DFT results

1. monoclinic HfO2 (space group P21/c), Pb on Hf's site, charge +1, spin 1/2, about C1 symmetry, nucleus: Hf with 7 O at 2.04 to 2.22 Å, 2.17 Å from the atom with the most spin: DD-PBE0 on HSE06 geometries (remark: the isotropic part lacks core polarization) isotropic component of the ¹⁷⁷Hf hyperfine tensor -15.7 MHz, ¹⁷⁷Hf anisotropic hyperfine parameter b (A∥ = a + 2b) -0.66 MHz
2. dimerized Ge(100)-(2×1) with one terminal Ge-Cl bond per dimer atom, etch step (*Ge)2GeCl2 + H2O(g) → (*Ge)GeCl2(OH) + *GeH (H2O breaking the Ge-Ge back bond; once the site has reacted with 1 Cl2), 1.28 nm² slab model: r2SCAN+rVV10 (remark: includes the strain of a crowded layer) outward supercell dipole with surface-bound products minus that of the starting surface 0.05 e Å
3. alpha-cristobalite SiO2 (101) surface carrying 4.9 × 10¹⁴ single silanols/cm², band of the O-H stretch of weakly hydrogen-bonded OH bonded to Si (the lower in wavenumber of 2 such; 2 modes per cell) at the reacting site before the step O-H* + HfBr4 → O-HfBr3* + HBr, A_cell = 1.6 nm²: r2SCAN+rVV10 (remark: such values missed their lab check in r2SCAN+rVV10; rough for a hydrogen-bonded group) anharmonic frequency (Morse estimate) 3499 cm^-1
4. P substituting for Sc at the coincidence interface of Al3Sc(111) with Ta-terminated WC-type TaN(0001), one solute atom per 0.87 nm², matched at 1:4 surface cells, rotated by 0°, TaN strained by -1.6% and -1.6%: RPBE (remark: the same calculation in r2SCAN missed its lab check; an idealized interface, with no sites tried inside the TaN; the conductor would break within itself first) ΔW_sep per solute atom (Rice-Wang), solute on the Al3Sc fracture surface, negative for embrittlement 0.22 eV
5. Si–Ge bond cleavage in Si(GeH3)(OH)F-GeH3 (a cluster model of SiGe) by F⁻ in aqueous solution, 3 added explicit waters, c(etchant) = 1 mol/L, along the associative path: r2SCAN-D4/SMD//B3LYP-D4 (remark: this method missed its lab check; ωB97M-V's barriers for Ge and SiGe are far above those from measured etch rates) ΔG‡(25 °C, largest rise from reactants or any earlier minimum) 23.6 kJ mol⁻¹, base-10 logarithm of the per-bond Eyring rate in s⁻¹ at 25 °C and an etchant concentration of 1 mol L⁻¹ 8.7
6. CuAl2 (space group I4/mcm), interstitial N next to a vacancy of Cu: RPBE (remark: not checked against measurements) defect formation energy relative to the lowest-energy N site at the Cu-rich limit where a native defect becomes spontaneous 1.00 eV, defect formation energy relative to the lowest-energy N site at the Al-rich limit where a native defect becomes spontaneous 0.25 eV, relative formation energy of N (most stable site = 0) at chemical potentials midway between the two limits 0.63 eV
7. the reaction SiH2Cl2* → SiH2Cl* + Cl* on Si-terminated Mo3Si(110) precovered with 3.0 CO per nm², 1.35 nm² cell: r2SCAN+rVV10//rev-vdW-DF2 (remark: not checked against measurements; an adsorbed state may be short-lived; it may split as it lands) energy of reaction with all species adsorbed separately 0.04 eV
8. zinc-blende InP (space group F-43m), S on P's site next to a vacancy of In, charge 0, spin 1, about Cs symmetry: r2SCAN on HSE06 geometries (remark: such values missed their lab check; the ground state is unsure; not corrected for spin contamination; values under 150 MHz may be the supercell's) electron spin dipole-dipole part of the fine-structure parameter D -994 MHz, absolute value of the rhombic ZFS parameter E (spin-spin part) 136 MHz
9. InSb (F-43m) at a substitutional Mg doping level of 2.3×10²⁰ cm⁻³ (In-site dopant fraction x = 1.56%), periodic doping, neutral charge state, lattice vectors held at pristine r2SCAN+rVV10 values, SOC off: LAK on r2SCAN geometries (remark: not checked against measurements) host-core-aligned shift of the valence band maximum (VBM) with doping 0.019 eV, Bloch spectral weight of the VB edge 99 %, proportion of the VBM wavefunction residing on Mg 0.1 %, conduction-band shift ΔEc relative to the undoped crystal, aligned at the host cores 0.042 eV, unfolded spectral weight of the conduction band minimum 98 %, proportion of the CBM wavefunction residing on Mg 0.1 %
10. β-Si3N4(0001) terminated with 6.0 NH2 and 6.0 NH groups per nm², reaction N-H* + N-Si(NH2)3* → (N)2Si(NH2)2* + NH3 (condensation; following N-H* + SiCl4 → N-SiCl3* + HCl and then N-SiCl3* + NH3 → N-SiCl2(NH2)* + HCl and then N-SiCl2(NH2)* + NH3 → N-SiCl(NH2)2* + HCl and then N-SiCl(NH2)2* + NH3 → N-Si(NH2)3* + HCl; the grafted Si is bonded to one NH of the surface), lateral cell size 1.50 nm²: r2SCAN+rVV10 (remark: not checked against measurements; a higher saddle may lie on the way) activation energy 2.09 eV
11. hydroxylated MgO(111) (13.1 bridging OH/nm²), Si atom (bonded to 2 H and 2 Cl, and to O of the surface) of intact adsorbed SiH2Cl2, areal coverage of 1.09 per square nanometer: r2SCAN ΔSCF on r2SCAN+rVV10 geometries (remark: its lab check passed, but had no case like this; at best metastable, as a reacted form is lower; a bond of the surface opens) binding energy Eb of the silicon 2p3/2 level with respect to the vacuum level of the surface without adsorbates (calibrated to one measured line) 104.91 eV
12. ZnO, Na–Cu defect pair (Na_Zn–Cu_Zn), charge -1, spin 1/2, about Cs symmetry, nucleus: Cu with 4 O at 1.86 to 2.00 Å, part of the defect and with the most spin: DFT-HSE06 (remark: transition-metal guests' couplings missed their lab check; much of the isotropic part may be the PAW potential's error; the orbital term is left out, and may be large) A_iso(⁶³Cu) -194 MHz
13. Pd2Al3 (space group P-3m1), isolated 0.52 nm thick (0001) slab, 5 atomic layers thick, terminated on each side by Al 1.02 Å above the next Pd plane before relaxation, current in the [11-20] direction at 300 K: PBEsol on rescaled r2SCAN geometries (remark: not checked against measurements) conductance per unit width in the ballistic limit (Fermi energy shifted by -0.2 eV) 5.70 G₀/nm, conductance per unit width in the ballistic limit (Fermi energy shifted by -0.1 eV) 5.32 G₀/nm, conductance per unit width in the ballistic limit (Fermi energy shifted by +0.1 eV) 3.99 G₀/nm, conductance per unit width in the ballistic limit (Fermi energy shifted by +0.2 eV) 3.55 G₀/nm
14. indium on the phosphorus site near the Al2O3/indium-terminated InP(001) interface, 1.1 Å into the InP from interface 2, the lower cation-terminated (001) face of InP against Al2O3, at a site bonded to 4 In: DFT-HSE06 (remark: one site in one model) net spin polarization N↑ − N↓ in charge state +1 1 μ_B, closest-neighbor bond length of the In atom, to O, charge state +1 2.169 Å, Q(In) from IAO analysis, charge state +1 0.49 e, peak single-atom spin from Hirshfeld population analysis, on In, in the +1 charge state 0.38 μ_B
15. amorphous mixed oxide of indium, gallium and zinc in the atomic proportions 2:1:2, H atom (neighbours In at 1.90 Å (which has 5 O); nearest O at 2.28 and 2.56 Å; H at 1.264 Å) at two interstitial H from a split H2 (charge 0; as one H on metal and a hydroxyl; the metals nearest to either H are In at 1.9 Å, Zn at 2.4 Å, Zn at 2.4 Å, Zn at 2.5 Å and Zn at 2.5 Å): DFT-r2SCAN (remark: such values missed their lab check, which had only other elements; a learned potential made the glass) ²H quadrupole coupling C_Q (eQV_zz/h) 0.036 MHz, asymmetry parameter of the nuclear quadrupole interaction 0.73
16. gaseous VCl3(NEt2), name: trichloro(diethylamido)vanadium: ωB97X-D3(BJ) length of the shortest bond between central V and ligand Cl 2.156 Å, longest V–Cl distance from the central atom to a ligand 2.168 Å, interatomic distance d(V-N) 1.766 Å, smallest Cl–V–Cl bond angle 110 °, ∠(Cl–V–Cl)_max 116 °, smallest Cl–V–N bond angle 104 °